Computed values

the tantalum nitride TaN (space group No. 225) (shear plane (001), shear direction [110], remaining stresses zero) was studied in r2SCAN (remark: in r2SCAN the structure is unstable, or nearly so, even before it's strained), where its strain energy (at 35% shear strain) equals 225.6 meV/atom, its strain energy (at 38.5% shear strain) equals 285.4 meV/atom, its strain energy (at 40.2% shear strain) equals 317.4 meV/atom, its strain energy (at 42% shear strain) equals 349.9 meV/atom, its strain energy (at 42.9% shear strain) equals 365.8 meV/atom and its strain energy (at 43.8% shear strain) equals 380.9 meV/atom.
Within r2SCAN, Cu (space group No. 225) ([210] tensile deformation with full transverse and shear relaxation) is found to have a strain energy (at 1% tensile strain) of 0.5 meV/atom, a strain energy (at 2.5% tensile strain) of 2.6 meV/atom, a strain energy (at 5% tensile strain) of 9.8 meV/atom, a strain energy (at 6.2% tensile strain) of 14.6 meV/atom, a strain energy (at 7.5% tensile strain) of 19.6 meV/atom and a strain energy (at 8.8% tensile strain) of 24.6 meV/atom.
the lithium niobium oxide LiNbO3 (space group No. 161) (LiNbO3 structure, under uniaxial compressive stress along [10-10]) was studied in r2SCAN, where its strain energy (at 0.8% compressive strain) equals 0.4 meV/atom, its strain energy (at 2% compressive strain) equals 2.6 meV/atom, its strain energy (at 4% compressive strain) equals 10.6 meV/atom, its strain energy (at 6% compressive strain) equals 24.5 meV/atom, its strain energy (at 8% compressive strain) equals 45.0 meV/atom and its strain energy (at 10% compressive strain) equals 72.4 meV/atom.
Within r2SCAN, PtAl2 (space group Fm-3m) (fluorite-type structure, in tension along [111], other stresses relaxed) (remark: past the first instability in r2SCAN) is found to have a strain energy (at 17.5% tensile strain) of 156.2 meV/atom, a strain energy (at 20% tensile strain) of 192.8 meV/atom, a strain energy (at 22.5% tensile strain) of 230.3 meV/atom, a strain energy (at 25% tensile strain) of 269.6 meV/atom, a strain energy (at 27.5% tensile strain) of 310.2 meV/atom and a strain energy (at 30% tensile strain) of 351.6 meV/atom.
Within r2SCAN, Ta (space group No. 229) (under equibiaxial tensile strain in the (100) plane, relaxed along the normal) is found to have a strain energy (at 5% biaxial strain) of 48.5 meV/atom, a strain energy (at 6% biaxial strain) of 62.9 meV/atom, a strain energy (at 8% biaxial strain) of 102.6 meV/atom, a strain energy (at 10% biaxial strain) of 163.2 meV/atom, a strain energy (at 12% biaxial strain) of 244.7 meV/atom and a strain energy (at 14% biaxial strain) of 344.1 meV/atom.
SiC (space group No. 186) (4H polytype, uniaxial strain perpendicular to (0001), fixed lateral lattice parameters) was studied in r2SCAN, where its strain energy (at 1.2% tensile strain) equals 2.6 meV/atom, its strain energy (at 3% tensile strain) equals 15.8 meV/atom, its strain energy (at 6% tensile strain) equals 60.2 meV/atom, its strain energy (at 9% tensile strain) equals 127.1 meV/atom, its strain energy (at 12% tensile strain) equals 210.2 meV/atom and its strain energy (at 15% tensile strain) equals 301.5 meV/atom.
A periodically ordered alloy containing 1 Si_As per 8 As lattice sites in gallium arsenide GaAs (space group No. 216) (F-43m Ga8As7Si cell, zero net charge, [111] tensile loading, transverse and shear stresses relaxed) was studied in r2SCAN, where its strain energy (at 15% tensile strain) equals 160.0 meV/atom, its strain energy (at 16.6% tensile strain) equals 189.1 meV/atom, its strain energy (at 17.5% tensile strain) equals 206.1 meV/atom, its strain energy (at 18.8% tensile strain) equals 228.9 meV/atom and its strain energy (at 20% tensile strain) equals 250.7 meV/atom.
A periodically ordered alloy containing 1 Sn_Si per 16 Si lattice sites in Si (space group No. 227) (Si15Sn (F-43m), uncharged cell, pure shear stress on (111) along [11-2], other stresses zero) was studied in r2SCAN, where its strain energy (at 40.2% shear strain) equals 334.2 meV/atom and its strain energy (at 42% shear strain) equals 353.5 meV/atom.
the magnesium oxide MgO (space group No. 225) (shear plane (110), shear direction [001], remaining stresses zero) was studied in r2SCAN, where its strain energy (at 21% shear strain) equals 203.8 meV/atom, its strain energy (at 24.5% shear strain) equals 278.1 meV/atom and its strain energy (at 28% shear strain) equals 364.2 meV/atom.
Within r2SCAN, Au (space group No. 225) (shear plane (110), shear direction [1-10], remaining stresses zero) is found to have a strain energy (at 1.4% shear strain) of 0.1 meV/atom, a strain energy (at 3.5% shear strain) of 0.6 meV/atom, a strain energy (at 7% shear strain) of 2.5 meV/atom, a strain energy (at 10.5% shear strain) of 5.2 meV/atom, a strain energy (at 12.2% shear strain) of 6.7 meV/atom and a strain energy (at 14% shear strain) of 8.2 meV/atom.
Within r2SCAN, the aluminum nitride AlN (space group No. 186) (B4 structure, biaxial tension with εxx = εyy and σzz = 0, z ⊥ (10-10)) is found to have a strain energy (at 0.8% biaxial strain) of 1.7 meV/atom, a strain energy (at 2% biaxial strain) of 10.9 meV/atom, a strain energy (at 4% biaxial strain) of 42.7 meV/atom, a strain energy (at 6% biaxial strain) of 93.6 meV/atom, a strain energy (at 8% biaxial strain) of 161.5 meV/atom and a strain energy (at 10% biaxial strain) of 244.1 meV/atom.
Ru (space group P63/mmc) (in compression along [2-1-10], other stresses relaxed) was studied in r2SCAN (remark: past the first instability in r2SCAN), where its strain energy (at 18% compressive strain) equals 1086.3 meV/atom.
Within r2SCAN, ZrB2 (space group P6/mmm) (AlB2-type structure, in shear on (11-20) along [0001], other stresses relaxed) is found to have a strain energy (at 1.4% shear strain) of 1.6 meV/atom, a strain energy (at 3.5% shear strain) of 10.1 meV/atom, a strain energy (at 7% shear strain) of 39.9 meV/atom, a strain energy (at 10.5% shear strain) of 88.5 meV/atom, a strain energy (at 14% shear strain) of 154.3 meV/atom and a strain energy (at 17.5% shear strain) of 235.3 meV/atom.
Within r2SCAN, the Au-Al compound AuAl2 (space group No. 225) (CaF2-type, under uniaxial tensile stress along [110]) is found to have a strain energy (at 1% tensile strain) of 0.7 meV/atom, a strain energy (at 2.5% tensile strain) of 4.6 meV/atom, a strain energy (at 5% tensile strain) of 19.3 meV/atom, a strain energy (at 7.5% tensile strain) of 43.7 meV/atom, a strain energy (at 10% tensile strain) of 76.9 meV/atom and a strain energy (at 12.5% tensile strain) of 116.1 meV/atom.
Within r2SCAN, Ge (space group No. 227) (under equibiaxial tensile strain in the (110) plane, relaxed along the normal) is found to have a strain energy (at 0.8% biaxial strain) of 1.6 meV/atom, a strain energy (at 2% biaxial strain) of 9.5 meV/atom, a strain energy (at 4% biaxial strain) of 36.1 meV/atom, a strain energy (at 6% biaxial strain) of 76.7 meV/atom, a strain energy (at 8% biaxial strain) of 129.3 meV/atom and a strain energy (at 10% biaxial strain) of 191.2 meV/atom.
BaTiO3 (space group P4mm) (tetragonal perovskite structure, in tension along [100], other stresses relaxed) was studied in r2SCAN (remark: in r2SCAN the structure is unstable, or nearly so, even before it's strained), where its strain energy (at 30% tensile strain) equals 369.9 meV/atom and its strain energy (at 32.5% tensile strain) equals 408.3 meV/atom.
An ordered alloy with Ga on 1 of 16 C sites in C (space group Fd-3m) (neutral C15Ga cell of symmetry F-43m, in shear on (111) along [11-2], other stresses relaxed) was studied in r2SCAN, where its strain energy (at 1.4% shear strain) equals 1.0 meV/atom, its strain energy (at 3.5% shear strain) equals 6.5 meV/atom, its strain energy (at 7% shear strain) equals 26.8 meV/atom, its strain energy (at 10.5% shear strain) equals 61.2 meV/atom, its strain energy (at 14% shear strain) equals 108.9 meV/atom and its strain energy (at 17.5% shear strain) equals 168.4 meV/atom.
Within r2SCAN, the lithium tantalum oxide LiTaO3 (space group No. 161) (LiNbO3 structure, under uniaxial compressive stress along [2-1-10]) is found to have a strain energy (at 0.8% compressive strain) of 0.5 meV/atom, a strain energy (at 2% compressive strain) of 3.1 meV/atom, a strain energy (at 4% compressive strain) of 12.0 meV/atom, a strain energy (at 6% compressive strain) of 26.8 meV/atom, a strain energy (at 8% compressive strain) of 47.4 meV/atom and a strain energy (at 10% compressive strain) of 73.4 meV/atom.
the tungsten silicide WSi2 (space group No. 139) (C11b-type, [100] tensile loading, transverse and shear stresses relaxed) was studied in r2SCAN, where its strain energy (at 1% tensile strain) equals 1.7 meV/atom, its strain energy (at 2.5% tensile strain) equals 10.4 meV/atom, its strain energy (at 5% tensile strain) equals 39.6 meV/atom, its strain energy (at 7.5% tensile strain) equals 84.5 meV/atom, its strain energy (at 10% tensile strain) equals 142.8 meV/atom and its strain energy (at 12.5% tensile strain) equals 212.2 meV/atom.
Within r2SCAN, W (space group No. 229) ([221] tensile deformation with full transverse and shear relaxation) is found to have a strain energy (at 15% tensile strain) of 296.7 meV/atom, a strain energy (at 17.5% tensile strain) of 380.1 meV/atom, a strain energy (at 20% tensile strain) of 469.0 meV/atom, a strain energy (at 22.5% tensile strain) of 562.2 meV/atom, a strain energy (at 25% tensile strain) of 658.2 meV/atom and a strain energy (at 27.5% tensile strain) of 754.9 meV/atom.
Within r2SCAN, NiAl (space group Pm-3m) (in tension along [100], other stresses relaxed) (remark: past the first instability in r2SCAN) is found to have a strain energy (at 55% tensile strain) of 680.8 meV/atom, a strain energy (at 57.5% tensile strain) of 743.8 meV/atom, a strain energy (at 60% tensile strain) of 807.4 meV/atom, a strain energy (at 62.5% tensile strain) of 871.0 meV/atom, a strain energy (at 65% tensile strain) of 934.2 meV/atom and a strain energy (at 67.5% tensile strain) of 996.4 meV/atom.
the cobalt silicide CoSi2 (space group No. 225) (fluorite-type structure, in uniaxial strain normal to (100), lateral lattice held) was studied in r2SCAN (remark: run without spin, though a magnetic state lies lower at the highest stress; past the first instability in r2SCAN), where its strain energy (at 45% tensile strain) equals 928.9 meV/atom, its strain energy (at 48% tensile strain) equals 1016.1 meV/atom, its strain energy (at 51% tensile strain) equals 1103.4 meV/atom, its strain energy (at 54% tensile strain) equals 1190.6 meV/atom, its strain energy (at 57% tensile strain) equals 1277.2 meV/atom and its strain energy (at 60% tensile strain) equals 1363.0 meV/atom.
Within r2SCAN, Ir (space group No. 225) (shear plane (001), shear direction [100], remaining stresses zero) (remark: past the first instability in r2SCAN) is found to have a strain energy (at 12.2% shear strain) of 162.7 meV/atom, a strain energy (at 14% shear strain) of 202.4 meV/atom, a strain energy (at 15.8% shear strain) of 241.3 meV/atom and a strain energy (at 17.5% shear strain) of 278.0 meV/atom.
Within r2SCAN, SiO2 (space group No. 152) (α-quartz, under hydrostatic tension) (remark: the structure may change to another form before the highest stress; past the peak, where the crystal may have given way) is found to have a strain energy (at 19% mean linear strain) of 1044.5 meV/atom.
Within r2SCAN, the zinc oxide ZnO (space group No. 186) (wurtzite-type, sheared along [-12-10] on (10-11) with the remaining stresses relaxed to zero) is found to have a strain energy (at 21% shear strain) of 61.7 meV/atom, a strain energy (at 24.5% shear strain) of 81.9 meV/atom, a strain energy (at 26.4% shear strain) of 93.2 meV/atom, a strain energy (at 28% shear strain) of 102.9 meV/atom, a strain energy (at 28.9% shear strain) of 108.2 meV/atom and a strain energy (at 29.8% shear strain) of 113.0 meV/atom.
A periodically ordered alloy containing 1 S_P per 8 P lattice sites in indium phosphide InP (space group No. 216) (In8P7S (F-43m), uncharged cell, pure shear stress on (111) along [11-2], other stresses zero) was studied in r2SCAN, where its strain energy (at 1.4% shear strain) equals 0.3 meV/atom, its strain energy (at 3.5% shear strain) equals 1.9 meV/atom, its strain energy (at 7% shear strain) equals 7.0 meV/atom, its strain energy (at 10.5% shear strain) equals 14.7 meV/atom, its strain energy (at 14% shear strain) equals 24.3 meV/atom and its strain energy (at 17.5% shear strain) equals 35.3 meV/atom.
Within r2SCAN, Al (space group Fm-3m) (in biaxial tension in (100), equal strains in the plane, free along its normal) is found to have a strain energy (at 9.5% biaxial strain) of 90.9 meV/atom and a strain energy (at 10% biaxial strain) of 97.8 meV/atom.
Within r2SCAN, the Ru-Al compound RuAl (space group No. 221) (shear plane (112), shear direction [-1-11], remaining stresses zero) is found to have a strain energy (at 21% shear strain) of 164.9 meV/atom.
the gallium nitride GaN (space group No. 186) (B4 structure, biaxial tension with εxx = εyy and σzz = 0, z ⊥ (10-10)) was studied in r2SCAN (remark: past the first instability in r2SCAN), where its strain energy (at 14% biaxial strain) equals 427.9 meV/atom, its strain energy (at 16% biaxial strain) equals 529.7 meV/atom, its strain energy (at 18% biaxial strain) equals 632.1 meV/atom and its strain energy (at 20% biaxial strain) equals 731.5 meV/atom.
Within r2SCAN, CeO2 (space group Fm-3m) (fluorite-type structure, in tension along [110], other stresses relaxed) is found to have a strain energy (at 1% tensile strain) of 0.7 meV/atom, a strain energy (at 2.5% tensile strain) of 4.2 meV/atom, a strain energy (at 5% tensile strain) of 15.7 meV/atom, a strain energy (at 7.5% tensile strain) of 33.1 meV/atom, a strain energy (at 10% tensile strain) of 55.4 meV/atom and a strain energy (at 12.5% tensile strain) of 81.4 meV/atom.
the titanium silicide TiSi2 (space group No. 70) (C54 crystal, b axis shortest and c longest, stretched parallel to [101], all but the axial stress relaxed) was studied in r2SCAN, where its strain energy (at 15% tensile strain) equals 175.4 meV/atom, its strain energy (at 15.7% tensile strain) equals 187.9 meV/atom, its strain energy (at 16.2% tensile strain) equals 198.9 meV/atom, its strain energy (at 16.9% tensile strain) equals 210.6 meV/atom and its strain energy (at 17.5% tensile strain) equals 221.8 meV/atom.
the titanium nitride TiN (space group No. 225) (compression ∥ [100], all other σij = 0) was studied in r2SCAN (remark: past the first instability in r2SCAN), where its strain energy (at 14% compressive strain) equals 596.7 meV/atom, its strain energy (at 16% compressive strain) equals 851.4 meV/atom, its strain energy (at 18% compressive strain) equals 1176.4 meV/atom, its strain energy (at 20% compressive strain) equals 1584.0 meV/atom, its strain energy (at 22% compressive strain) equals 2084.2 meV/atom and its strain energy (at 24% compressive strain) equals 2684.6 meV/atom.